DFT results

DFT (PBEsol) predicts that Ta2TiSi6 (space group C222) (under uniaxial strain of -3% in the [010] direction) has a maximum distance from Ta to its first-shell neighbors of 2.753 angstrom and an average lateral strain of 0.439 %.
r2SCAN meta-GGA gives TaTiWMo (space group Pmmn) (+1.5% uniaxial strain along [100]) a maximum distance from Ta to its first-shell neighbors of 2.807 angstrom and an average lateral strain of -0.511 %.
r2SCAN meta-GGA predicts that TaReS2Te2 (space group Imm2) (-1.5% equibiaxial strain in (010)) has a maximum distance from Ta to its first-shell neighbors of 2.398 angstrom and an ε_zz (z normal to the (010) plane) of 1.660 %.
DFT (PBE) predicts that TaNbO5 (space group Pmm2) (-1% uniaxial strain along [001]) has a maximum distance from Ta to its first-shell neighbors of 2.222 angstrom and an average lateral strain of 0.163 %.
PBE+D3(BJ) gives SbTaCl8 (space group Cmmm) (at 1 GPa) a maximum distance from Ta to its first-shell neighbors of 2.384 angstrom and a relative volume variation of -5.550 %.
r2SCAN meta-GGA gives TiTaSi4 (space group F222) (under uniaxial strain of +1.5% in the [100] direction) a maximum distance from Ta to its first-shell neighbors of 2.817 angstrom and an average lateral strain of -0.204 %.
DFT (PBEsol) gives AlTaO4 (space group Cmc21) a maximum distance from Ta to its first-shell neighbors of 2.023 angstrom.
DFT (PBEsol) gives TiTaGeSi3 (space group C2) (at 4.5 GPa) a maximum distance from Ta to its first-shell neighbors of 2.803 angstrom and a relative volume variation of -2.545 %.
DFT (PBE) gives TaVO5 (space group Pmn21) (+1.5% biaxial strain in the (100) plane) a maximum distance from Ta to its first-shell neighbors of 2.222 angstrom and an ε_zz (z normal to the (100) plane) of -1.142 %.
DFT (PBE) gives TiTa2IrCo8 (space group Cm) (+1% equibiaxial strain in (001)) a maximum distance from Ta to its first-shell neighbors of 2.655 angstrom and an ε_zz (z normal to the (001) plane) of -0.543 %.
DFT (PBEsol) predicts that TaWAs2 (space group Pmm2) has a maximum distance from Ta to its first-shell neighbors of 2.586 angstrom.
DFT (PBEsol) gives Ta2O5 (space group Pmm2) (+3% equibiaxial strain in (001)) a maximum distance from Ta to its first-shell neighbors of 2.558 angstrom and an ε_zz (z normal to the (001) plane) of -1.636 %.